DFT results

AuTe2S (P-1) was studied in r2SCAN+rVV10, where its DOS at EF equals 0.32 per eV per atom.

Sr2Mg12Pt7 (P-6) was studied in r²SCAN, where its free-carrier plasma frequency equals 3.87 eV, its Fermi-surface rms average of vF equals 5.93 ×10⁵ m/s, its ρλ equals 20.8 ×10⁻¹⁶ Ω m², its min. plasma freq. equals 3.58 eV, its maximum Drude plasma frequency equals 4.41 eV and its electrical resistivity times electron mean free path (ρ·λ) for transport along the best axis equals 15.8 ×10⁻¹⁶ Ω m².

CoMnB2O5 (P-1) was studied in HSE, where its calculated Eg^dir equals 4.37 eV.

Hf3Si (Pm-3m) was studied in r²SCAN, where its CIELAB lightness L* equals 82, its color coordinate a* equals 0.00, its CIELAB b* equals 9 and its CIE 1976 a,b chroma equals 9.

Within r²SCAN, KHAs2O6 (P2_1/c) is found to have an elastic constant C46 of -4.2 GPa.

CsAlTiO4 (Imm2) was studied in r²SCAN, where its convex hull distance ΔE_hull equals 13 meV per atom, its crystal binding energy relative to isolated atoms equals 5.96 eV/atom and its volumetric mass density equals 3.50 g/cc.

Within r²SCAN, LaRuRh2Ga4 (R-3m) is found to have a mean ε2 over 800–2500 nm (interband only, no Drude term) of 27.

Within r²SCAN, Sr2PtAg (P4/mmm) is found to have a zz component of the Sr electric-field-gradient tensor in its principal axis system of 0.37 ×10²¹ V/m², a (Vxx − Vyy)/Vzz at the Sr site of 0.00, a modulus of the strontium nuclear quadrupole coupling e²Qq/h of 2.71 MHz, a maximum strontium nuclear quadrupole resonance (NQR) frequency of 0.452 MHz, a zz component of the Ag electric-field-gradient tensor in its principal axis system of 1.36 ×10²¹ V/m² and a (Vxx − Vyy)/Vzz at the Ag site of 0.00.

Within r2SCAN+rVV10, C8H12Cl6CuN4S2 (P-1) is found to have an occupation n_1s per H atom of 0.5, a H 1s-band center vs. VBM (occupied states) of -7.15 eV, an occupation n_3p per S atom of 3.7, a S 3p-band center vs. VBM (occupied states) of -3.86 eV, an occupation n_3p per Cl atom of 5.5 and a Cl 3p-band center vs. VBM (occupied states) of -2.15 eV.

Within r²SCAN, Na3Cd2TcO6 (C2/m) is found to have an occupation n_4d per Cd atom of 9.9, a Cd 4d-band center vs. VBM (occupied states) of -7.51 eV, an occupation n_4d per Tc atom of 4.5, a Tc 4d-band center vs. VBM (occupied states) of -3.94 eV, an occupation n_2p per O atom of 5.1 and an O 2p-band center vs. VBM (occupied states) of -3.03 eV.

Cs3Re3S4I4 (Fm-3m) was studied in r2SCAN+rVV10, where its convex hull distance ΔE_hull equals 0.0 meV per atom, its crystal binding energy relative to isolated atoms equals 4.32 eV/atom, its volumetric mass density equals 5.37 g/cc and its formation energy per atom including spin-orbit coupling equals -1.115 eV/atom.

BaSr2Pd2 (P4/mbm) was studied in r²SCAN, where its bulk modulus equals 32 GPa.

YZrSb2 (R-3m) was studied in r2SCAN+rVV10, where its zz component of the Y electric-field-gradient tensor in its principal axis system equals 1.00 ×10²¹ V/m², its (Vxx − Vyy)/Vzz at the Y site equals 0.00, its zz component of the Zr electric-field-gradient tensor in its principal axis system equals -1.78 ×10²¹ V/m², its (Vxx − Vyy)/Vzz at the Zr site equals 0.00, its modulus of the zirconium nuclear quadrupole coupling e²Qq/h equals 7.58 MHz and its maximum zirconium nuclear quadrupole resonance (NQR) frequency equals 2.27 MHz.

Y4SbAsSe2 (P2/m) was studied in r2SCAN+rVV10, where its zz component of the Sb electric-field-gradient tensor in its principal axis system equals 1.58 ×10²¹ V/m², its (Vxx − Vyy)/Vzz at the Sb site equals 0.02, its modulus of the antimony nuclear quadrupole coupling e²Qq/h equals 20.7 MHz, its maximum antimony nuclear quadrupole resonance (NQR) frequency equals 6.20 MHz, its zz component of the As electric-field-gradient tensor in its principal axis system equals 1.57 ×10²¹ V/m² and its (Vxx − Vyy)/Vzz at the As site equals 0.31.

low-temperature libethenite (Cu2(PO4)(OH)) was studied in r2SCAN shifted to the HSE06 gap, where its long-wavelength refractive index equals 1.78, its high-frequency dielectric constant equals 3.17, its n(589 nm) equals 1.83, its static electronic birefringence equals 0.106, its optical anisotropy Δn (589 nm) equals 0.126 and its Abbe no. equals 20.

Rb2Cu2ThTe4 (C2/m) was studied in r2SCAN+rVV10, where its me* equals 0.60 m_0.

CaCr6S8 (R-3) was studied in r²SCAN, where its zz component of the Ca electric-field-gradient tensor in its principal axis system equals -3.90 ×10²¹ V/m², its (Vxx − Vyy)/Vzz at the Ca site equals 0.23, its modulus of the calcium nuclear quadrupole coupling e²Qq/h equals 3.85 MHz, its maximum calcium nuclear quadrupole resonance (NQR) frequency equals 0.821 MHz, its zz component of the Cr electric-field-gradient tensor in its principal axis system equals -2.03 ×10²¹ V/m² and its (Vxx − Vyy)/Vzz at the Cr site equals 0.83.

Within r2SCAN+rVV10, Ho2Te5O13 (P-1) is found to have an E_form of -1.93 eV/atom.

Within HSE, Cs4RbK3H8 (R-3m) is found to have a bandgap calculated with spin–orbit coupling (SOC) of 3.40 eV.

Cs2TiO(P2O7) (Pnma) was studied in r²SCAN, where its occupation n_2p per O atom equals 5.0 and its O 2p-band center vs. VBM (occupied states) equals -2.37 eV.

Within r²SCAN, Sc4WRu5 (P4/mmm) is found to have an ε′(633 nm) of 3.8 and an ε″(633 nm) of 24.

BaSnF4 (Amm2) was studied in r²SCAN, where its electron effective mass along the a axis equals 0.50 m_0, its electron effective mass along the b axis equals 0.62 m_0 and its electron effective mass along [001] equals 0.69 m_0.

C10H8Cl2Cu2N2 (P21/c) was studied in r2SCAN+rVV10, where its shear modulus equals 5.9 GPa, its elastic modulus equals 16.1 GPa, its Poisson ratio (ν) equals 0.36, its volumetric mass density equals 2.27 g/cc, its bulk modulus of elasticity equals 18.8 GPa and its universal elastic anisotropy index equals 3.3.

TlHgBr3 (P21/m) was studied in r2SCAN+rVV10, where its conduction-band mass along the layers equals 0.54 m_0, its electron density-of-states effective mass equals 0.65 m_0, its effective density of states for electrons at T = 300 K equals 1.3e+19 cm^-3, its ΔE to next CB equals 0.34 eV, its effective mass of a hole (m*h) equals 0.98 m_0 and its in-plane hole effective mass equals 1.0 m_0.

PdF5 (C2/c) was studied in HSE, where its calculated bandgap equals 1.41 eV.

CaRu2Si2 (I4/mmm) was studied in r²SCAN, where its ρλ figure of merit along the worst transport axis equals 50.4 ×10⁻¹⁶ Ω m².

Within r2SCAN+U, Li2MnF5 (C2/c) is found to have a bulk modulus of 57 GPa.

Within r²SCAN, Rh3As2 (P-4m2) is found to have a free-carrier plasma frequency of 3.72 eV, a Fermi-surface rms average of vF of 4.20 ×10⁵ m/s, a ρλ of 15.7 ×10⁻¹⁶ Ω m², a min. plasma freq. of 3.58 eV, a maximum Drude plasma frequency of 3.99 eV and an electrical resistivity times electron mean free path (ρ·λ) for transport along the best axis of 14.6 ×10⁻¹⁶ Ω m².

Within r²SCAN, BaCrNiAs2 (I-4m2) is found to have a bulk modulus of 65 GPa.

Within r²SCAN, HoRuB2 (Pnma) is found to have a free-carrier plasma energy without interband screening of 2.29 eV, a lowest of the three principal unscreened plasma energies of 2.20 eV, a first (lowest) plasmon energy of 19.44 eV, a solar absorptance of an opaque sample of 50 %, a visible light transmittance of a 10 nm film of 24 % and a width of the photon-energy range with hyperbolic dispersion of 0.00 eV.

TaRu2Be (Fm-3m) was studied in r²SCAN, where its CIELAB lightness L* equals 76, its color coordinate a* equals -3, its CIELAB b* equals 3 and its CIE 1976 a,b chroma equals 4.

Within r²SCAN, Sc2RhGa (P4/mmm) is found to have a zz component of the Sc electric-field-gradient tensor in its principal axis system of 1.87 ×10²¹ V/m², a (Vxx − Vyy)/Vzz at the Sc site of 0.96, a modulus of the scandium nuclear quadrupole coupling e²Qq/h of 9.94 MHz, a maximum scandium nuclear quadrupole resonance (NQR) frequency of 1.92 MHz, a zz component of the Rh electric-field-gradient tensor in its principal axis system of 1.62 ×10²¹ V/m² and a (Vxx − Vyy)/Vzz at the Rh site of 0.00.